Within B2GP-PLYP-D3(BJ)//ωB97X-D3(BJ), the gas-phase dissociative ionization e⁻ + RuH2(CO)4 → RuH(CO)4⁺ + H + 2 e⁻ (remark: not checked against measurements) is found to have a reaction threshold energy from thermochemistry at 0 K of 10.01 eV.
Within ωB97M-V//ωB97X-D3(BJ), the Br⁻ + ZrCl2⁺ ion-pair channel of gas-phase ZrCl2Br under electron impact (remark: not checked against measurements) is found to have a reaction threshold energy from thermochemistry at 0 K of 8.49 eV.
the gas-phase dissociative ionization e⁻ + BiO → Bi + O⁺ + 2 e⁻ was studied in B2GP-PLYP-D3(BJ)//ωB97X-D3(BJ) (remark: not checked against measurements), where its reaction threshold energy from thermochemistry at 0 K equals 17.42 eV.
the gas-phase dissociative ionization e⁻ + BHMeCl → BHMe + Cl⁺ + 2 e⁻ was studied in CCSD(T)//ωB97X-D3(BJ) (remark: not checked against measurements), where its reaction threshold energy from thermochemistry at 0 K equals 18.22 eV.
Within ωB97M-V//ωB97X-D3(BJ), F atom elimination from CFBr3 upon gas-phase electron capture to leave the CBr3⁻ anion (remark: not checked against measurements) is found to have a reaction threshold energy from thermochemistry at 0 K of 2.20 eV.
the gas-phase electron-impact dissociative ionization RhBr(CO)2 + e⁻ → Br⁺ + Rh(CO)2 + 2e⁻ was studied in r2SCAN-D4//ωB97X-D3(BJ) (remark: not checked against measurements), where its reaction threshold energy from thermochemistry at 0 K equals 15.15 eV.
the gas-phase ion-pair formation e⁻ + Ru(dmae) → Ru⁻ + dmae⁺ (rearranged) + e⁻ (dmae: 2-dimethylaminoethoxo) was studied in ωB97M-V//ωB97X-D3(BJ) (remark: not checked against measurements; a ground state's spin is unsure; an atom's spin-orbit lowering may be too small), where its reaction threshold energy from thermochemistry at 0 K equals 7.29 eV.
the gas-phase electron-impact dissociative ionization GeH2I2 + e⁻ → H⁺ + GeHI2 + 2e⁻ was studied in r2SCAN-D4//ωB97X-D3(BJ) (remark: not checked against measurements), where its reaction threshold energy from thermochemistry at 0 K equals 16.67 eV.
Within ωB97M-V//ωB97X-D3(BJ), the gas-phase dissociative ionization e⁻ + Fe(CO)3(SMe2) → Fe(CO)3⁺ + Me2S + 2 e⁻ (remark: not checked against measurements; far from the other functionals; a ground state's spin is unsure) is found to have a reaction threshold energy from thermochemistry at 0 K of 7.83 eV.
Within PBE0-D3(BJ)//ωB97X-D3(BJ), F atom elimination from WF2 upon gas-phase electron capture to leave the WF⁻ anion (remark: not checked against measurements; a ground state's spin is unsure) is found to have a reaction threshold energy from thermochemistry at 0 K of 4.98 eV.
Within PBE0-D3(BJ)//ωB97X-D3(BJ), the gas-phase dissociative ionization e⁻ + GaMe2(OiPr) → GaMe(OiPr) + CH3⁺ + 2 e⁻ (remark: not checked against measurements) is found to have a reaction threshold energy from thermochemistry at 0 K of 13.07 eV.
Within r2SCAN-D4//ωB97X-D3(BJ), the reaction TiI4(g) + e⁻ → TiI3(g) + I⁻(g) (remark: not checked against measurements) is found to have a reaction threshold energy from thermochemistry at 0 K of -0.31 eV.
Within B2GP-PLYP-D3(BJ)//ωB97X-D3(BJ), the EI fragmentation CHF2CF2CHF2 + e⁻ → [CHF2]⁺ + CHF2CF2 + 2e⁻ (gas phase) (parent molecule: 1,1,2,2,3,3-hexafluoropropane) (remark: this method's mean absolute error is over its lab check's limit) is found to have a reaction threshold energy from thermochemistry at 0 K of 12.53 eV.
Within CCSD(T)//ωB97X-D3(BJ), the gas-phase dissociative ionization e⁻ + AlCl(OSiH3) → Al(OSiH3) + Cl⁺ + 2 e⁻ (remark: not checked against measurements) is found to have a reaction threshold energy from thermochemistry at 0 K of 15.82 eV.
Within PBE0-D3(BJ)//ωB97X-D3(BJ), the gas-phase electron-impact dissociative ionization ZnH(CF3) + e⁻ → H⁺ + Zn(CF3) + 2e⁻ (remark: not checked against measurements) is found to have a reaction threshold energy from thermochemistry at 0 K of 16.82 eV.
Within B2GP-PLYP-D3(BJ)//ωB97X-D3(BJ), the gas-phase dissociative ionization e⁻ + CF3COMe → CF3C(O)CH2⁺ (rearranged) + H + 2 e⁻ (parent molecule: 1,1,1-trifluoroacetone) (remark: this method's mean absolute error is over its lab check's limit) is found to have a reaction threshold energy from thermochemistry at 0 K of 13.68 eV.
Within CCSD(T)//ωB97X-D3(BJ), the reaction GeH2I(g) + e⁻ → GeH2(g) + I⁻(g) (remark: not checked against measurements) is found to have a reaction threshold energy from thermochemistry at 0 K of -1.19 eV.
dissociative electron attachment to gas-phase CF3OCH3 yielding rearranged CF3OCH2⁻ and H (parent molecule: methyl trifluoromethyl ether) was studied in CCSD(T)//ωB97X-D3(BJ) (remark: not checked against measurements), where its reaction threshold energy from thermochemistry at 0 K equals 2.06 eV.
Within r2SCAN-D4//ωB97X-D3(BJ), the gas-phase dissociative electron attachment e⁻ + MoCpCl(CO)2 → MoCl(CO)2 + Cp⁻ (remark: not checked against measurements; a ground state's spin is unsure) is found to have a reaction threshold energy from thermochemistry at 0 K of 2.19 eV.
Within PBE0-D3(BJ)//ωB97X-D3(BJ), the gas-phase dissociative electron attachment e⁻ + SnMe2F2 → SnMe2F + F⁻ (remark: not checked against measurements) is found to have a reaction threshold energy from thermochemistry at 0 K of 1.82 eV.
Within ωB97M-V//ωB97X-D3(BJ), the gas-phase dissociative electron attachment e⁻ + TiCl3(NEtMe) → TiCl3⁻ + NEtMe (remark: not checked against measurements) is found to have a reaction threshold energy from thermochemistry at 0 K of 0.72 eV.
the gas-phase dissociative ionization e⁻ + Zr(NHMe)(OMe)3 → Zr(NHMe)(OMe)2 + OCH3⁺ (rearranged) + 2 e⁻ was studied in PBE0-D3(BJ)//ωB97X-D3(BJ) (remark: not checked against measurements), where its reaction threshold energy from thermochemistry at 0 K equals 11.99 eV.
Within B2GP-PLYP-D3(BJ)//ωB97X-D3(BJ), Cl atom elimination from CHCl2I upon gas-phase electron capture to leave the CHClI⁻ anion (remark: not checked against measurements) is found to have a reaction threshold energy from thermochemistry at 0 K of 1.48 eV.
Within B2GP-PLYP-D3(BJ)//ωB97X-D3(BJ), the gas-phase dissociative ionization e⁻ + AlCl3(NCMe) → AlCl2(NCMe)⁺ + Cl + 2 e⁻ (NCMe: acetonitrile) (remark: not checked against measurements) is found to have a reaction threshold energy from thermochemistry at 0 K of 10.95 eV.
the gas-phase dissociative electron attachment e⁻ + MoF5(NHtBu) → MoF4(NHtBu)⁻ + F was studied in r2SCAN-D4//ωB97X-D3(BJ) (remark: not checked against measurements), where its reaction threshold energy from thermochemistry at 0 K equals 1.54 eV.
Within CCSD(T)//ωB97X-D3(BJ), the gas-phase dissociative electron attachment e⁻ + InMe(SiMe3) → InMe + SiMe3⁻ (remark: not checked against measurements) is found to have a reaction threshold energy from thermochemistry at 0 K of 0.12 eV.
Within ωB97M-V//ωB97X-D3(BJ), the gas-phase dissociative electron attachment e⁻ + InMe2(NHtBu) → InMe2 + NHtBu⁻ (remark: not checked against measurements) is found to have a reaction threshold energy from thermochemistry at 0 K of 2.30 eV.
Within ωB97M-V//ωB97X-D3(BJ), the gas-phase dissociative ionization e⁻ + TaO(OMe)2 → Ta(OMe)2 + O⁺ + 2 e⁻ (remark: not checked against measurements; a ground state's spin is unsure) is found to have a reaction threshold energy from thermochemistry at 0 K of 21.31 eV.
Within B2GP-PLYP-D3(BJ)//ωB97X-D3(BJ), the EI fragmentation of gaseous Mn(OH) to Mn⁺ (Mn(OH) + e⁻ → Mn⁺ + OH + 2e⁻) (remark: not checked against measurements) is found to have a reaction threshold energy from thermochemistry at 0 K of 10.57 eV.
Cl atom loss on electron ionization of gaseous ZrCl3(NSi2H6) leaving a rearranged ZrCl2(NSi2H6)⁺ cation and 2 free electrons was studied in B2GP-PLYP-D3(BJ)//ωB97X-D3(BJ) (remark: not checked against measurements), where its reaction threshold energy from thermochemistry at 0 K equals 11.39 eV.
Within PBE0-D3(BJ)//ωB97X-D3(BJ), the gas-phase dissociative electron attachment e⁻ + AlCl(NH2)2 → Al(NH2)2 + Cl⁻ (remark: not checked against measurements) is found to have a reaction threshold energy from thermochemistry at 0 K of 1.59 eV.
the gas-phase dissociative electron attachment e⁻ + α-terpinene → C9H13 (SMILES C[CH]C1=CC=C(C)CC1) + CH3⁻ (parent molecule: 1-isopropyl-4-methyl-1,3-cyclohexadiene) was studied in CCSD(T)//ωB97X-D3(BJ) (remark: not checked against measurements), where its reaction threshold energy from thermochemistry at 0 K equals 2.84 eV.